## Ir [Fm-3m], substitutional Bi on the Ir site at the (111) intrinsic stacking fault
DFT (r2SCAN) results
remark: this method missed its lab check
change in the fault energy per 1% of sites (estimated for a dilute random solution): -20.4 mJ/m²

## Ru [Fm-3m], Sn_Ru at the (111) intrinsic stacking fault
r²SCAN (VASP) results
remark: this method missed its lab check; the reference site may not be converged
change in the fault energy per 1% of sites (estimated for a dilute random solution): 35.8 mJ/m²